| compound | space group | system | method | computed energy gap between occupied and unoccupied states [eV] |
|---|---|---|---|---|
| Rb$_5$AgO$_2$Te | P4/mmm | Pb dopant on an Ag site (PbAg), 1 of 4 replaced | DFT-PBEsol | 0.491 |